Computed values

| crystal | symmetry | method | hole effective mass m_h* harmonically averaged over directions [m0] |
|---|---|---|---|
| In₂B₃N₃P₂ | Cm, #8 | PBE | 0.662 |